formula; symmetry; method; result
orthorhombic Li4SmHg3; Cmcm, no. 63; r2SCAN; "density 7.90 g/cm³; energy above competing phases 76 meV/atom; states at Fermi level 0.54 per eV per atom"
K2NiF4-type K2FeF4; -; r2SCAN; "density 3.13 g/cm³; energy above competing phases 24 meV/atom; cohesive energy 4.18 eV/atom"
BaCd2ZnSe4; I-42m; r2SCAN+rVV10; "density 5.78 g/cm³; energy above competing phases 75 meV/atom; cohesive energy 3.28 eV/atom"
trigonal Li2ZrF6; -; PBE; "density 3.49 g/cm³; energy above competing phases -18 meV/atom; cohesive energy 5.24 eV/atom"